Compound & Space group & System & Theory & Remark & Seebeck coefficient at 600 K (doping 1e+18 per cm³) [μV/K] & Seebeck coefficient at 600 K (doping 1e+19 per cm³) [μV/K] & Seebeck coefficient at 600 K (doping 1e+20 per cm³) [μV/K] & Seebeck coefficient at 600 K (doping 1e+21 per cm³) [μV/K] \\
\hline
Lu2O4Sr & Pnma & valence-band holes & r²SCAN + spin-orbit coupling & - & 753 & 555 & 358 & 173 \\
CuMgO4V & Cmcm & valence-band holes & r²SCAN + spin-orbit coupling & The undoped crystal's own electrons and holes change the coefficient by 10 μV/K or more up to 10¹⁸ per cm³ at 900 K, and the second set's often at heavier doping and lower temperature too. Those values hang on the gap, and on giving electrons and holes the same relaxation time. r2SCAN usually makes a gap too narrow. HSE06 gives these bands a gap of 2.62 eV & 836 & 638 & 440 & 241 \\
F2O4Pb2Se & C2/c & n-type carriers & HSE06 + spin-orbit coupling & - & -723 & -525 & -328 & -142 \\
K2S3 & Cmc2_1 & n-type carriers & r²SCAN + spin-orbit coupling & - & -587 & -390 & -202 & -58 \\